With RPBE, we obtain for a rock-salt tantalum(IV) carbide(100) slab an adsorption energy of CO by RPBE of -0.586 eV.
With RPBE, we obtain for a V₅CAs₃(101̄0) slab [P6₃/mcm] (slab: large) an adsorption energy of CO by RPBE of -1.42 eV.
Calculations on a HfReSi(0001) slab [P6̄2m] with RPBE yield an adsorption energy of CO by RPBE of -2.61 eV.
Calculations on a Nd₂Ni₂Al(011) slab [Immm] with RPBE yield an adsorption energy of CO by RPBE of -1.72 eV.
Calculations on an ordered W₀.₇₅Mo₀.₂₅(110) slab [Fm3̄m] with RPBE yield an adsorption energy of CO by RPBE of -1.657 eV.
Calculations on a Zr₂RhCu(010) slab [P2₁/m] with RPBE yield an adsorption energy of CO by RPBE of -2.07 eV.
With RPBE, we obtain for a Sc₅Cu₂(001) slab [I4/mmm] an adsorption energy of CO by RPBE of -3.05 eV.
With RPBE, we obtain for Ru₅Si₃ [Pbam] an adsorption energy of CO by RPBE of -1.772 eV.
Calculations on a PaSc₃Ru₃(001) slab [I4mm] with RPBE yield an adsorption energy of CO by RPBE of -2.90 eV.
With RPBE, we obtain for a SrRhSn₄(010) slab [Cmcm] an adsorption energy of CO by RPBE of -0.26 eV.
With RPBE, we obtain for a Zr₅ZnSb₃(101̄0) slab [P6₃/mcm] an adsorption energy of CO by RPBE of -1.908 eV.
With RPBE, we obtain for a Sc₅ZrN₆(131) slab [C2/m] an adsorption energy of CO by RPBE of -0.33 eV.
With RPBE, we obtain for a Nb₃Ni(100) slab [Pm3̄n] an adsorption energy of CO by RPBE of -2.27 eV.
Calculations on B2 LiMg with RPBE (remark: −0.38 eV on another face) yield an adsorption energy of CO by RPBE of -0.69 eV.
Calculations on Cu17Ag23 [P1] with RPBE yield an adsorption energy of CO by RPBE of -0.66 eV and an adsorption energy of CO less that of COOH by RPBE of -0.24 eV.
With RPBE, we obtain for Hf₃IrCu₂ [P3̄m1] an adsorption energy of CO by RPBE of -1.80 eV, an adsorption energy of C by RPBE of 0.90 eV and an adsorption energy of C less that of CO by RPBE of 2.69 eV.
With RPBE, we obtain for Hf2AlSi [Amm2] (remark: −1.35 eV on another face) an adsorption energy of CO by RPBE of -1.611 eV.
Calculations on the (0001) surface of Hf3Al [P63/mmc] with RPBE yield an adsorption energy of CO by RPBE of -2.194 eV.
Calculations on an indium monoantimonide-I(110) slab with RPBE (remark: relaxed again to a volume 9% larger than its try's) yield an adsorption energy of CO by RPBE of -0.04 eV, an adsorption energy of COOH by RPBE of 0.60 eV and an adsorption energy of CO less that of COOH by RPBE of -0.64 eV.
Calculations on a LaRh₃(0001) slab [R3̄m] with RPBE yield an adsorption energy of CO by RPBE of -2.204 eV.
With RPBE, we obtain for the (001) surface of Cu4TiS4 [I-42m] an adsorption energy of CO by RPBE of -0.40 eV.
Calculations on a Sc₄CuAg₂(001) slab [I4/mmm] with RPBE yield an adsorption energy of CO by RPBE of -3.17 eV.
Calculations on a Ba₄O₃(0001) slab [R3̄m] with RPBE yield an adsorption energy of CO by RPBE of -0.96 eV.
With RPBE, we obtain for the (0001) surface of Pr2NiIr3 [R-3m] (slab: large) an adsorption energy of CO by RPBE of -2.48 eV.